crystal & symmetry & functional & result \\
\hline
ZnAl3 & Cmmm & r²SCAN & average volume of zinc atoms by Bader partitioning 17.1 Å^3; average volume of aluminum atoms by Bader partitioning 15.1 Å^3 \\
BaAgGa$_{2}$Al intermetallic & I-4m2, tetragonal & r²SCAN & average volume of barium atoms by Bader partitioning 26.2 Å^3; average volume of silver atoms by Bader partitioning 23.4 Å^3; average volume of gallium atoms by Bader partitioning 24.3 Å^3; average volume of aluminum atoms by Bader partitioning 16.1 Å^3 \\
Nb3SiN & Cmcm & r²SCAN & average volume of niobium atoms by Bader partitioning 14.2 Å^3; average volume of silicon atoms by Bader partitioning 17.7 Å^3; average volume of nitrogen atoms by Bader partitioning 10.2 Å^3 \\
KBCF$_{6}$ & P2$_{1}$/c, monoclinic & r²SCAN & average volume of potassium atoms by Bader partitioning 19.5 Å^3; average volume of boron atoms by Bader partitioning 1.2 Å^3; average volume of carbon atoms by Bader partitioning 5.0 Å^3; average volume of fluorine atoms by Bader partitioning 15.4 Å^3 \\
ScTi$_{2}$TaN$_{4}$ (scandium titanium tantalum nitride) & P2/m, monoclinic & r²SCAN & average volume of scandium atoms by Bader partitioning 8.2 Å^3; average volume of titanium atoms by Bader partitioning 8.0 Å^3; average volume of tantalum atoms by Bader partitioning 10.8 Å^3; average volume of nitrogen atoms by Bader partitioning 11.6 Å^3 \\
Na2Sr3ZrO6 & C2/m & r²SCAN & average volume of sodium atoms by Bader partitioning 8.4 Å^3; average volume of strontium atoms by Bader partitioning 16.5 Å^3; average volume of zirconium atoms by Bader partitioning 10.7 Å^3; average volume of oxygen atoms by Bader partitioning 16.6 Å^3 \\
CdO (cadmium oxide) & P4$_{2}$/mnm, tetragonal & r²SCAN & average volume of cadmium atoms by Bader partitioning 18.5 Å^3; average volume of oxygen atoms by Bader partitioning 15.5 Å^3 \\
RhP$_{3}$O$_{9}$ & Cc, monoclinic & r²SCAN & average volume of rhodium atoms by Bader partitioning 11.8 Å^3; average volume of phosphorus atoms by Bader partitioning 2.9 Å^3; average volume of oxygen atoms by Bader partitioning 15.2 Å^3 \\
Mg$_{2}$Ru$_{5}$SiP$_{2}$ & P4/mbm, tetragonal & r²SCAN & average volume of magnesium atoms by Bader partitioning 5.5 Å^3; average volume of ruthenium atoms by Bader partitioning 18.2 Å^3; average volume of silicon atoms by Bader partitioning 12.1 Å^3; average volume of phosphorus atoms by Bader partitioning 12.7 Å^3 \\
VPd$_{6}$Pt$_{2}$ intermetallic & Fmmm, orthorhombic & r²SCAN & average volume of vanadium atoms by Bader partitioning 9.3 Å^3; average volume of palladium atoms by Bader partitioning 14.9 Å^3; average volume of platinum atoms by Bader partitioning 16.9 Å^3 \\
alluaudite NaFe$_{3}$(PO$_{4}$)$_{3}$ & - & r2SCAN+U & average volume of sodium atoms by Bader partitioning 8.5 Å^3; average volume of iron atoms by Bader partitioning 8.3 Å^3; average volume of phosphorus atoms by Bader partitioning 2.8 Å^3; average volume of oxygen atoms by Bader partitioning 14.1 Å^3 \\
DyPdGa intermetallic & Pnma, orthorhombic & r²SCAN & average volume of dysprosium atoms by Bader partitioning 16.8 Å^3; average volume of palladium atoms by Bader partitioning 23.4 Å^3; average volume of gallium atoms by Bader partitioning 18.0 Å^3 \\
Mg$_{5}$In$_{4}$Sn intermetallic & P4/mmm, tetragonal & r²SCAN & average volume of magnesium atoms by Bader partitioning 8.2 Å^3; average volume of indium atoms by Bader partitioning 37.4 Å^3; average volume of tin atoms by Bader partitioning 37.9 Å^3 \\
YbCd4O(BO3)3 & Cm & r²SCAN & average volume of ytterbium atoms by Bader partitioning 12.5 Å^3; average volume of cadmium atoms by Bader partitioning 14.2 Å^3; average volume of boron atoms by Bader partitioning 1.5 Å^3; average volume of oxygen atoms by Bader partitioning 13.8 Å^3 \\
Zn$_{2}$AlAsO$_{6}$ & C2/c, monoclinic & r²SCAN & average volume of zinc atoms by Bader partitioning 10.0 Å^3; average volume of aluminum atoms by Bader partitioning 3.2 Å^3; average volume of arsenic atoms by Bader partitioning 6.0 Å^3; average volume of oxygen atoms by Bader partitioning 12.0 Å^3 \\
MgPd2P & Pnma & r²SCAN & average volume of magnesium atoms by Bader partitioning 6.0 Å^3; average volume of palladium atoms by Bader partitioning 19.7 Å^3; average volume of phosphorus atoms by Bader partitioning 16.5 Å^3 \\
RbH$_{2}$SI & Pmma, orthorhombic & r2SCAN+rVV10 & average volume of rubidium atoms by Bader partitioning 30.2 Å^3; average volume of hydrogen atoms by Bader partitioning 6.8 Å^3; average volume of sulfur atoms by Bader partitioning 34.1 Å^3; average volume of iodine atoms by Bader partitioning 57.0 Å^3 \\
NaScGa$_{2}$Cl$_{6}$ (sodium scandium gallium chloride) & P2$_{1}$/c, monoclinic & r2SCAN+rVV10 & average volume of sodium atoms by Bader partitioning 9.0 Å^3; average volume of scandium atoms by Bader partitioning 9.6 Å^3; average volume of gallium atoms by Bader partitioning 22.8 Å^3; average volume of chlorine atoms by Bader partitioning 30.3 Å^3 \\
(N2H6)2(N2H5)2(P6O18) & P-1 & r2SCAN+rVV10 & average volume of phosphorus atoms by Bader partitioning 2.9 Å^3; average volume of oxygen atoms by Bader partitioning 17.6 Å^3; average volume of nitrogen atoms by Bader partitioning 13.6 Å^3; average volume of hydrogen atoms by Bader partitioning 2.4 Å^3 \\
Hg3TeO6 & Ia-3 & r²SCAN & average volume of mercury atoms by Bader partitioning 21.7 Å^3; average volume of tellurium atoms by Bader partitioning 8.7 Å^3; average volume of oxygen atoms by Bader partitioning 13.8 Å^3 \\
Cu$_{5}$Ag$_{4}$ intermetallic & I4/mmm, tetragonal & r²SCAN & average volume of copper atoms by Bader partitioning 11.8 Å^3; average volume of silver atoms by Bader partitioning 16.9 Å^3 \\
double perovskite Ba$_{2}$NiOsO$_{6}$ & - & r2SCAN+U & average volume of barium atoms by Bader partitioning 20.7 Å^3; average volume of nickel atoms by Bader partitioning 8.7 Å^3; average volume of osmium atoms by Bader partitioning 9.8 Å^3; average volume of oxygen atoms by Bader partitioning 11.8 Å^3 \\
BaNd$_{2}$PdO$_{5}$ (barium neodymium palladium oxide) & P4/mbm, tetragonal & r²SCAN & average volume of barium atoms by Bader partitioning 23.2 Å^3; average volume of neodymium atoms by Bader partitioning 15.6 Å^3; average volume of palladium atoms by Bader partitioning 16.6 Å^3; average volume of oxygen atoms by Bader partitioning 12.9 Å^3 \\
NiIrSb (nickel iridium antimonide) & P4/nmm, tetragonal & r²SCAN & average volume of nickel atoms by Bader partitioning 11.1 Å^3; average volume of iridium atoms by Bader partitioning 19.3 Å^3; average volume of antimony atoms by Bader partitioning 15.9 Å^3 \\
La$_{4}$CoBi intermetallic & C2/m, monoclinic & r²SCAN & average volume of lanthanum atoms by Bader partitioning 29.4 Å^3; average volume of cobalt atoms by Bader partitioning 21.6 Å^3; average volume of bismuth atoms by Bader partitioning 46.3 Å^3 \\
TlRa2SbO6 & Fm-3m & r²SCAN & average volume of thallium atoms by Bader partitioning 14.6 Å^3; average volume of radium atoms by Bader partitioning 25.2 Å^3; average volume of antimony atoms by Bader partitioning 8.9 Å^3; average volume of oxygen atoms by Bader partitioning 13.4 Å^3 \\
SrBiBSe$_{4}$ & C2/m, monoclinic & r2SCAN+rVV10 & average volume of strontium atoms by Bader partitioning 20.5 Å^3; average volume of bismuth atoms by Bader partitioning 25.8 Å^3; average volume of boron atoms by Bader partitioning 6.9 Å^3; average volume of selenium atoms by Bader partitioning 33.2 Å^3 \\
CaMgSi$_{2}$O$_{6}$ (calcium magnesium metasilicate) & C2/c, monoclinic & r²SCAN & average volume of calcium atoms by Bader partitioning 11.5 Å^3; average volume of magnesium atoms by Bader partitioning 5.5 Å^3; average volume of silicon atoms by Bader partitioning 2.8 Å^3; average volume of oxygen atoms by Bader partitioning 17.0 Å^3 \\
C$_{12}$H$_{11}$CdCl$_{2}$N$_{5}$O$_{3}$ & P-1, triclinic & r2SCAN+rVV10 & average volume of cadmium atoms by Bader partitioning 15.9 Å^3; average volume of carbon atoms by Bader partitioning 9.2 Å^3; average volume of oxygen atoms by Bader partitioning 17.4 Å^3; average volume of nitrogen atoms by Bader partitioning 11.1 Å^3; average volume of hydrogen atoms by Bader partitioning 6.0 Å^3; average volume of chlorine atoms by Bader partitioning 31.2 Å^3 \\
KAgSbBr$_{5}$ & C2/c, monoclinic & r2SCAN+rVV10 & average volume of potassium atoms by Bader partitioning 23.2 Å^3; average volume of silver atoms by Bader partitioning 24.8 Å^3; average volume of antimony atoms by Bader partitioning 20.8 Å^3; average volume of bromine atoms by Bader partitioning 39.2 Å^3 \\
Rb2BaUSe4 & P2/m & r2SCAN+rVV10 & average volume of rubidium atoms by Bader partitioning 30.0 Å^3; average volume of barium atoms by Bader partitioning 27.7 Å^3; average volume of uranium atoms by Bader partitioning 21.9 Å^3; average volume of selenium atoms by Bader partitioning 41.3 Å^3 \\
La6CoGa3 & P21/c & r²SCAN & average volume of lanthanum atoms by Bader partitioning 26.2 Å^3; average volume of cobalt atoms by Bader partitioning 22.9 Å^3; average volume of gallium atoms by Bader partitioning 33.2 Å^3 \\